Computed values

1. HfB2 (Cmmm): DFT (PBE) a 3.147 Å, lattice parameter b 5.452 Å, cell parameter along the c axis 3.495 Å, density ρ 11.09 g/cm^3, average nearest-neighbor distance 2.051 Å, average bond length from Hf to its 12 closest atoms 2.521 Å; vs observed: HfB2 (P6/mmm): density 11.1 g/cm³
2. Ni8GeSi7 (Pm): DFT (PBE) a 5.233 Å, lattice parameter b 3.356 Å, cell parameter along the c axis 11.30 Å, density ρ 6.180 g/cm^3, average nearest-neighbor distance 2.296 Å, lattice parameter β (conventional cell) 90.04 °
3. TiZrN2 (R-3m), Nb substitutional on Ti (NbTi), 1 in 7: DFT (PBEsol) a 3.114 Å, cell parameter along the c axis 15.22 Å, average nearest-neighbor distance at the 6-coordinate dopant site 2.194 Å, lattice volume change on a per-atom basis 0.743 %
4. GaBP2 (P-4m2), Cd substituting for Ga, 25% Cd: DFT (PBE) a 3.478 Å, cell parameter along the c axis 5.380 Å, average nearest-neighbor distance at the 4-coordinate dopant site 2.420 Å, lattice volume change on a per-atom basis 2.281 %